First-principles data

compound, space group, case, functional, remark, electronic density of states near the Fermi level (within about 0.4 eV) [states/eV per atom]
Si₆GeSn₅, Cm, "point defect Bi_Sn (site 3 of 5), sublattice concentration 1/15", LDA, -, 0.175
InPdF₆, C2/m, -, optB88-vdW, "doubtful: a missing or small moment may come from starting with too little spin, or none", 0.418